crystal; space group; case; functional; result
Sc3AuO6; P-1, no. 2; -; DFT-HSE06; "lattice constant a 3.268 Å; lattice constant b 5.267 Å; lattice constant c 6.781 Å; density 6.225 g/cm³; mean distance to the nearest neighbour 2.020 Å; shortest distance between two atoms 1.975 Å"
TiTaRu6; P4/mmm, no. 123; neutral tantalum-on-ruthenium antisite (next to 8 Ru and 4 Ti), cell size N_atoms = 32; r2SCAN+SOC; density of states within about 0.4 eV of the Fermi level 1.024 states/eV per atom
Y2OBr2; -; two-dimensional crystal; DFT-r2SCAN; electron affinity 4.15 eV
Y4ScAu5 (110) surface; P4/mmm, no. 123; 4.9-Å-thick slab; DFT-PBEsol; density of states within about 0.2 eV of the Fermi level 0.987 states/eV per atom